DFT results

[DFT (r2SCAN)] Ta2W3 (space group R-3m, #166), under uniaxial strain of -3% in the [0001] direction: density of electronic states g(E) within roughly 0.2 eV on either side of the Fermi level = 0.511 states/eV per atom, energy relative to the unstrained structure = 12.86 meV/atom, uniaxial stress σ (positive in tension) = -9.377 GPa